First-principles data

According to ωB97M-V//ωB97X-D3(BJ), Cl loss from SiHCl₃⁺ to give SiHCl₂⁺ in the gas phase (remark: not checked against measurements) has a dissociation energy at 0 K of 1.17 eV.

According to ωB97M-V//ωB97X-D3(BJ), the gas-phase dissociation RuMeCl2⁻ → RuMeCl + Cl⁻ (remark: not checked against measurements; a ground state's spin is unsure) has a dissociation energy at 0 K of 2.66 eV.

At the ωB97M-V//ωB97X-D3(BJ) level, I loss from HfCl₃I⁺ to give HfCl₃⁺ in the gas phase (remark: not checked against measurements) shows a dissociation energy at 0 K of 1.53 eV.

According to ωB97M-V//ωB97X-D3(BJ), the gas-phase dissociation GaMe2(NC4H8)⁻ → GaMe2 + NC4H8⁻ (ligand: pyrrolidino) (remark: not checked against measurements; the ion is at best metastable) has a dissociation energy at 0 K of 2.65 eV.

According to ωB97M-V//ωB97X-D3(BJ), the gas-phase dissociation BH(NMe2)⁻ → BH + NMe2⁻ (remark: not checked against measurements; the ion is at best metastable) has a dissociation energy at 0 K of 4.06 eV.

According to ωB97M-V//ωB97X-D3(BJ), the gas-phase dissociation AlMe(NHMe)⁺ → Al(NHMe) + CH3⁺ (remark: not checked against measurements) has a dissociation energy at 0 K of 5.14 eV.

At the ωB97M-V//ωB97X-D3(BJ) level, the gas-phase dissociation SiH2(NMe3)⁺ → SiH(NMe3) + H⁺ (remark: not checked against measurements) shows a dissociation energy at 0 K of 10.18 eV.

According to ωB97M-V//ωB97X-D3(BJ), gas-phase fragmentation of the WO₂⁻ anion to WO⁻ and atomic oxygen (remark: not checked against measurements) has a dissociation energy at 0 K of 7.75 eV.

At the ωB97M-V//ωB97X-D3(BJ) level, gas-phase fragmentation of the POBr⁻ anion to PBr⁻ and atomic oxygen (remark: not checked against measurements) shows a dissociation energy at 0 K of 6.70 eV.

According to ωB97M-V//ωB97X-D3(BJ), the gas-phase dissociation Me2SO⁺ → CH3SO⁺ + CH3 (parent molecule: dimethyl sulfoxide) (remark: not checked against measurements) has a dissociation energy at 0 K of 2.47 eV.

According to ωB97M-V//ωB97X-D3(BJ), the gas-phase dissociation CHFI⁻ → CHI⁻ + F (remark: not checked against measurements) has a dissociation energy at 0 K of 4.74 eV.

According to ωB97M-V//ωB97X-D3(BJ), gas-phase fragmentation of the InHBr⁻ anion to InBr⁻ and atomic hydrogen (remark: not checked against measurements) has a dissociation energy at 0 K of 2.55 eV.

According to ωB97M-V//ωB97X-D3(BJ), the gas-phase dissociation GaHMe⁻ → GaH⁻ + CH3 (remark: not checked against measurements) has a dissociation energy at 0 K of 2.41 eV.

According to ωB97M-V//ωB97X-D3(BJ), the gas-phase dissociation AlH2Me⁺ → AlH2 + CH3⁺ (remark: not checked against measurements) has a dissociation energy at 0 K of 3.78 eV.

According to ωB97M-V//ωB97X-D3(BJ), the gas-phase dissociation SiMe(SH)⁻ → SiMe + SH⁻ (remark: not checked against measurements) has a dissociation energy at 0 K of 2.04 eV.

According to ωB97M-V//ωB97X-D3(BJ), the gas-phase dissociation tBuCl⁺ → CH3CClCH3⁺ + CH3 (parent molecule: tert-butyl chloride) (remark: not checked against measurements; the ion is at best metastable) has a dissociation energy at 0 K of 0.49 eV.

According to ωB97M-V//ωB97X-D3(BJ), the gas-phase dissociation Zn(OiPr)2⁺ → Zn(OiPr)⁺ + OiPr (remark: not checked against measurements) has a dissociation energy at 0 K of 2.68 eV.

At the ωB97M-V//ωB97X-D3(BJ) level, the gas-phase dissociation GaMe2(OPh)⁻ → GaMe(OPh) + CH3⁻ (remark: not checked against measurements) shows a dissociation energy at 0 K of 3.59 eV.

According to ωB97M-V//ωB97X-D3(BJ), the gas-phase dissociation ZnH(NMe2)⁻ → ZnH + NMe2⁻ (remark: not checked against measurements; the ion is at best metastable) has a dissociation energy at 0 K of 2.23 eV.